Calculated properties

1. substitutional nitrogen impurity (N_O) in amorphous InGaZnO4, at an O site originally bonded to Ga at 1.93 Å, Zn at 1.95 Å, Ga at 1.97 Å: HISS (remark: a learned potential made the glass; not checked against measurements, and a related check on crystals missed; a single hole may be bound too weakly; one site in one model; includes a lasting rearrangement of the glass) transition level ε(0/+1) measured down from the CBM 1.36 eV, transition level ε(0/+1) measured from the VBM 2.19 eV